Simulation summary

With LDA, we obtain for a neutral Lu vacancy (site 1 of 2) in Lu2ScAlO6 [R3] (40-atom cell) a M$_{tot}$ per cell of 3 μB and a largest local magnetic moment (spin contribution) of 0.257 μB. With MS1, we obtain for substitutional Pb on the In site (site 1 of 2) in Al$_{3}$GaIn$_{2}$P$_{6}$ [P3m1, no. 156] (1 of 6 replaced) (remark: doubtful) a calculated max. energy gap near E$_{F}$ of 0.639 eV.